DFT results

Compound & Space group & Case & Theory & Remark & Result \\
\hline
hawleyite (CdS) & - & chlorine in an interstitial position & r2SCAN meta-GGA & - & distance from the Cl atom to its nearest neighbour, S (charge +1) 2.10 Å \\
4H-SiC & - & chlorine-hydrogen pair (Cl(C)–H(i)), 4H polytype, charge +2, on the C site with 4 Si at 1.89 Å, atom: Cl with 4 Si at 2.25 to 2.49 Å, part of the defect & r2SCAN ΔSCF & such values missed their lab check, which had only other elements & core-level Cl 2p binding-energy shift (relative to Cl on C's site at charge +3) -0.67 eV; initial-state part of the Cl 2p shift (relative to Cl on C's site at charge +3) -0.71 eV; final-state (screening) part of the Cl 2p shift (relative to Cl on C's site at charge +3) 0.04 eV \\
amorphous oxide with a metal composition of In:Ga:Zn = 5:1:6 & - & O atom (bonded to 2 In and 2 Zn; 3.06 Å from the defect) at an O vacancy (charge 0; the missing O was bonded to 1 In, 1 Ga and 1 Zn; nearest metals Zn at 1.5 Å, Ga at 1.7 Å, In at 2.7 Å, Zn at 3.2 Å and Zn at 3.4 Å) & LAK on r2SCAN geometries & such values missed their lab check; a learned potential made the glass; it may ionize in a larger cell & quadrupole coupling C_Q of ¹⁷O 2.40 MHz \\
non-crystalline HfO2 with 6.7 surface OH groups per square nanometer & - & tricarbonyl(trimethylenemethane)ruthenium adsorbed on a full inhibitor layer of butanethiol (bound by BuSH + OH* → C4H9S* + H2O; 3.3 per nm²), 1.19 nm² cell & HSE06-D3(BJ)//r2SCAN+rVV10 & not checked against measurements; one patch of a glass that a learned potential made & molecular adsorption energy (negative if bound) -0.70 eV \\
step TaHCl4* + H* → TaCl4* + H2* on Al3Ta(110) with Al termination & - & - & harmonic transition-state theory on optB88-vdW//rev-vdW-DF2 & the same calculation in rev-vdW-DF2 missed its lab check on barriers; the program warned about an electronic state & log10 of the backward rate constant in s⁻¹ (300 °C, per site at unit coverages) -0.7 \\
clean Co(0001) & - & surface Co atom (bonded to H and 9 Co, and to Si of the adsorbate; 0.1 Å above the adsorbate-free surface's top heavy atom) beside reacted SiHCl3 (split into Cl2Si (on Co), H (on Co) and Cl (on Co)), coverage 1.19 per nm² & r2SCAN on r2SCAN+rVV10 geometries & other products may be lower & Bader charge of Co (ground state) -0.08 e; Bader charge of Co (with the core hole, counting its charge) -0.14 e; local spin moment of Co (ground state) 1.43 μB; local spin moment of Co (with the core hole) 0.26 μB \\
amorphous-phase Ru65B35 & - & melt-quenched & r2SCAN on PBEsol geometries & a learned potential made the glass & rough share of the projected density of states at the Fermi level (on Ru) 97 %; rough share of the projected density of states at the Fermi level (on B) 3 % \\
overall ALD reaction Mo(C6H6)2(g) + 12 HCOOH(g) → Mo(s) + 24 CO(g) + 18 H2(g) & - & - & ωB97M(2) with measured sublimation enthalpies & the same calculation in ωB97M-V missed its lab check & reaction enthalpy at 298 K 16.90 eV \\
D022 Al3Nb & - & r2SCAN structure & PBEsol + Boltzmann transport with a constant relaxation time & the same calculation in r2SCAN missed its lab check on Hall coefficients for a constant mean free path; the mean Hall coefficient's sign depends on the scattering that is assumed & ordinary weak-field Hall coefficient at 295 K (negative if electron-like) (field along a) -53.9 ×10⁻¹⁰ m³/C; ordinary weak-field Hall coefficient at 295 K (negative if electron-like) (field along c) 49.7 ×10⁻¹⁰ m³/C; ordinary weak-field Hall coefficient at 295 K (negative if electron-like) (averaged over directions) -19.4 ×10⁻¹⁰ m³/C \\
Si2N2O & Cmc21, #36 & carbon-vacancy pair (C(N)–V(N)), charge +3, spin 1/2, about C1 symmetry, nucleus: N with 3 Si at 1.64 to 1.76 Å, 2.88 Å from the atom with the most spin & r2SCAN on HSE06 geometries & - & quadrupole coupling eQVzz/h of ¹⁴N -2.00 MHz; net spin on the atom (in its Voronoi cell) 0.036 electrons \\
an isolated pair of neutral Li and Cr atoms & - & lowest electronic state found, the interaction energy over the bare nuclei's repulsion & scalar-relativistic r2SCAN & not checked against measurements & screening function (1.3 Å apart) 0.00745; screening function (1.4 Å apart) 0.00567; screening function (1.5 Å apart) 0.00428; screening function (1.6 Å apart) 0.00313; screening function (1.8 Å apart) 0.00133; screening function (2 Å apart) 2.86e-05 \\
aqueous oxidation of the Si-Si bond of Si(OH)3-SiH2BH3⁻ (a cluster model of boron-doped silicon) by peracetic acid & - & 3 further explicit waters, etchant at 1 mol/L, one-step oxidation & LC-ωPBE-D3(BJ)/SMD//B3LYP-D4 & this method missed its lab check; the change with temperature is unreliable & log10 of the Eyring rate per bond in s⁻¹ (80 °C, 1 mol/L of etchant) -6.2 \\
(111) surface of silicon with one H atop every top-layer Si atom & - & etch step I(g) → I (on the site's own Ge), with the surface's Ge-I parted (the first reaction of I• near the Ge-Si back bond of (*Si)GeI3), 1.15 nm² cell & r2SCAN+rVV10 & - & Ge-I distance at the transition state (a bond that the reaction forms) 2.85 Å; lower bound on the transition state's imaginary frequency 51 cm-1 \\
RhH(PF3)4* → RhH(PF3)3* + PF3* on Rh(111) & - & - & optB88-vdW//rev-vdW-DF2 & the same calculation in rev-vdW-DF2 missed its lab check; an adsorbed state has a lower form, perhaps behind a barrier; no saddle was found on the path & energy of the proposed path's top above the adsorbed reactant 0.00 eV \\
gas-phase reaction TaCl4(acac) → TaCl3(acac) + Cl & - & acac: acetylacetonato & a collision-limit estimate on ωB97M-V//PBE0-D3(BJ) & not checked against measurements & log10 of an upper bound on the high-pressure rate constant in s⁻¹ (200 °C) -24.4; log10 of an upper bound on the high-pressure rate constant in s⁻¹ (300 °C) -17.1; log10 of an upper bound on the high-pressure rate constant in s⁻¹ (400 °C) -12.0 \\
pristine monoclinic ZrO2(-111) & - & C atom (bonded to 3 H and Si; one of 6 alike) of intact adsorbed SiMe3(NHSiMe3), coverage 0.75 per nm² & PBEsol ΔSCF on r2SCAN+rVV10 geometries & its lab check passed, but had no case like this; at best metastable, as a reacted form is lower & core-level C 1s binding energy (from the vacuum level of the adsorbate-free surface, calibrated to one measured line) 289.62 eV \\
H3PO4-assisted hydrolysis of the Si–N bond in the silicon nitride cluster model Si(NH2)2F-N(SiH3)2 in aqueous solution & - & 3 further explicit waters, etchant at 1 mol/L, associative path & ωB97M-V/SMD//B3LYP-D4 & this method missed its lab check & Gibbs energy of the product complex relative to the separated reactants (25 °C) -79.5 kJ/mol \\
(In, Ta)-codoped t-ZrO2 (P42/nmc) with dopants on 12.5% and 12.5% of cation sites, respectively & - & stress-free, one quasi-random Zr24In4Ta4O64 cell & DFT (PBEsol) & not checked against measurements & mean optical permittivity 5.53 \\
an extra Sb atom in amorphous SiO2 & - & charge +1, Fermi level at mid-gap, mean over cells' lowest sites & r2SCAN+rVV10 on r2SCAN geometries & not checked against measurements; a learned potential made the glass & solution energy (against bulk Sb) 2.86 eV; solution energy (against a free Sb atom) 0.07 eV \\
heavily doped β-Ga2O3 (C2/m) in which Ge occupies 2.5% of the Ga positions (N_Ge = 9.5×10²⁰ cm⁻³) & - & periodic array of neutral dopants, site beside 4 O, at the undoped r2SCAN lattice, site symmetry m, no spin-orbit coupling & HSE06 on r2SCAN geometries & not checked against measurements; another form is close in energy, and other methods may prefer it & shift of the valence band edge on doping (aligned at the host's cores) -0.031 eV; spectral weight kept by the valence band edge 97 %; share of the valence band edge on Ge 0.0 %; shift of the conduction band edge on doping (aligned at the host's cores) -0.199 eV; spectral weight kept by the conduction band edge 99 %; share of the conduction band edge on Ge 2.4 % \\
unpassivated Ge(111)-2×2 surface with germanium adatoms & - & reaction BH3(g) → BH2* + H* (dissociative adsorption; BH2 goes to the Ge rest atom and H to the Ge adatom) at an adatom and the nearest rest atom (bare Ge and bare Ge), 1.66 nm² cell & r2SCAN+rVV10 & this method missed its lab check on barriers; other bonds change too & activation barrier (from the adsorbed state) 1.04 eV; transition-state energy (relative to the separated reactants) -0.22 eV; reverse barrier 0.43 eV \\
InGaZnO4 in the amorphous state & - & O atom (bonded to 2 In and 1 Zn at 1.96 to 2.08 Å), defect-free, quenched sample 3 & LAK on r2SCAN geometries & such values missed their lab check; a learned potential made the glass & quadrupole coupling C_Q of ¹⁷O 5.03 MHz \\
protolytic elimination of HCl from PtCl2(CO)2 + N2H4 to form Pt(NH2NH)Cl(CO)2 in the gas phase & - & - & ωB97X-D3(BJ) & - & reaction entropy at 298 K and 1 bar -14.7 J/(mol K); zero-point contribution to the reaction enthalpy -11.4 kJ/mol \\
zircon (ZrSiO4) & - & zirconium vacancy, charge -3, spin 1/2, about Cs symmetry, nucleus: O with 1 Si at 1.69 Å and 1 Zr at 2.37 Å, with the most spin & r2SCAN on HSE06 geometries & this charge is never the stable one; the state is in doubt & quadrupole coupling eQVzz/h of ¹⁷O -13.1 MHz; net spin on the atom (in its Voronoi cell) 0.795 electrons \\
NH3-assisted hydrolysis of the Si–Si bond in the silicon cluster model Si(OH)3-SiH3 in aqueous solution & - & 3 further explicit waters, etchant at 1 mol/L, associative path & ωB97M-V/SMD//B3LYP-D4 & this method missed its lab check & Gibbs energy of the reactant complex relative to the separated reactants (25 °C) 16.2 kJ/mol; Gibbs energy of the first transition state relative to the separated reactants (Si-O forms, 25 °C) 63.0 kJ/mol; Gibbs energy of the first intermediate relative to the separated reactants (adduct, 25 °C) 47.5 kJ/mol; Gibbs energy of the second transition state relative to the separated reactants (Si-Si breaks, 25 °C) 52.3 kJ/mol; Gibbs energy of the second intermediate relative to the separated reactants (with the bond broken and a new group on the center, 25 °C) 18.2 kJ/mol; Gibbs energy of the third transition state relative to the separated reactants (H transfer, 25 °C) 24.1 kJ/mol \\
Zr2Al2O7 in the amorphous state & - & reaction Al-O + NH3 → Al-NH2 + H-O of one molecule with one Al-O bond, at one 1.85 Å bond picked for a low transition state, with the attacked Al bonded to 5 O, and the leaving O to 1 Al and 3 Zr at angles of 91°, 101° and 110° to the bond & r2SCAN on r2SCAN+rVV10 geometries & barely checked against measurements; a learned potential made the glass; other bonds change too; probably about 0.2 eV too low, to judge by coupled cluster on molecules; the search is unsure in glasses with a metal; the attacked bond doesn't fully break & transition-state energy (relative to the free gas and the empty glass) 1.39 eV; activation barrier (from the molecule's lowest state beside the bond) 1.37 eV \\
NiAl(110) (clean surface) & - & surface Al atom (bonded to 6 Ni and 2 Al, and to O of the adsorbate; 0.2 Å above the adsorbate-free surface's top heavy atom) beside intact adsorbed Si(OEt)4, coverage 1.08 per nm² & r2SCAN on r2SCAN+rVV10 geometries & partly dissociated, with a bond stretched by over 18% & Bader charge of Al (ground state) 1.84 e; Bader charge of Al (with the core hole, counting its charge) 0.53 e \\
amorphous gallium-zinc oxide (2:1 Ga:Zn) & - & O atom (neighbours Ga at 1.90 Å (which has 4 O), Ga at 1.94 Å (3 O), Zn at 1.97 Å (4 O), Zn at 2.12 Å (4 O); 2.9 Å from the defect) at interstitial H (charge -1; as H on metal; nearest metals Ga at 1.6 Å, Ga at 1.9 Å, Ga at 2.6 Å, Zn at 2.7 Å and Zn at 3.2 Å) & r2SCAN meta-GGA & not checked against measurements; a learned potential made the glass; usually not the lowest form at this charge; without the cell's charged background, about 0.2 eV higher per unit of positive charge; with the core hole its sign may differ & initial-state O 1s binding-energy shift (relative to its element's mean in the defect-free film) 0.40 eV; initial-state O 1s binding-energy shift (relative to the same atom without the defect) 0.54 eV \\
reaction Ir(Me-amd)(CO)2* → Ir(Me-amd)(CO)* + CO* on Ir(111) & - & Me-amd: N,N'-dimethylacetamidinate & rev-vdW-DF2 & this method puts whole depositions too far uphill & reaction energy (each species adsorbed separately) -0.36 eV \\
originally bare (0001) face of alpha-Al2O3 with 5.1 oxygen atoms removed per square nanometer and 2 Br put in place of each & - & removal of one surface atom as AlBr3(g), 1.37 nm² cell & rev-vdW-DF2//r2SCAN+rVV10 & not checked against measurements; a rebuilt layer, which a real surface needn't reach; an upper bound & removal energy (at the easiest site found, with any ligands taken from the surface) 0.71 eV \\
zinc-blende InP & F-43m & O on P's site, charge +1 & HSE06 hybrid DFT & - & distance from O to In (the 4 nearest In) 2.37 Å; stretching force constant between O and In (the 4 nearest In) 0.3 eV/Å² \\
gas-phase reaction CHCCHCCF2 → CHCCHCCF + F & - & - & a collision-limit estimate on CCSD(T)//PBE0-D3(BJ) with Lindemann falloff & not checked against measurements & log10 of an upper bound on the rate constant in s⁻¹ (300 °C, in 100 Pa of N2) -23.5 \\